Compound	Space group	Case	Method	Remark	Electron affinity [eV]
IMgPZn	P3m1	(11-20) slab, 8.5 Å thick layer	PBEsol	-	4.01
GaInO3	R-3	(0001) slab, 18.8 Å thick layer	PBE	-	4.38
ilmenite-type NaNbO3	R-3	(10-11) slab, 13.4 Å thick layer	HSE06+D3(BJ)	-	2.27
ordered InP0.5As0.5	R3m	(11-20) slab, 4.3 Å thick layer	PBE	-	3.57
CdCl2-type Cl2Mn	-	2D form, 2-layer slab	LDA	not the ground state	5.11
NbO4Y	P2/c	(010) slab, 10.8 Å thick layer	PBE0@PBE	-	2.72
Sn	Ia-3	(110) slab, film thickness: 5.6 Å, termination: H	PBEsol	-	3.82
ordered InAs0.5Sb0.5	P3m1	(11-20) slab, 8.9 Å thick layer	AM05	-	3.86